[DFT (PBE)] Ba7SrZn4S12 [Pm]: ΔHf = -1.7 eV/atom